Simulation summary

1. TiRuP (P-62m, hexagonal): r2SCAN cell volume per atom 14 Å^3/atom